## amorphous In-Ga oxide (In:Ga = 1:1), O atom (bonded to 3 Ga; 3.10 Å from the defect) at interstitial H (charge +1; as a hydroxyl; nearest metals Ga at 2.3 Å, Ga at 2.5 Å, In at 2.7 Å, In at 2.8 Å and Ga at 3.3 Å)
r2SCAN results
remark: such values missed their lab check; a learned potential made the glass; includes a lasting rearrangement of the glass
¹⁷O QCC (C_Q): 5.13 MHz
asymmetry parameter of the nuclear quadrupole interaction: 0.58